## V_O near the m-HfO2(001)/a-SiO2 interface, depth 2.5 Å into m-HfO2 measured from interface 1, 4 Hf neighbours
TASK results
remark: one site in one model; a metastable level in HSE06; the same calculation in HSE06 missed its lab check
(+2/+1) charge transition level above the VBM of monoclinic HfO2: 3.42 eV
(+1/0) charge transition level above the VBM of monoclinic HfO2: 3.27 eV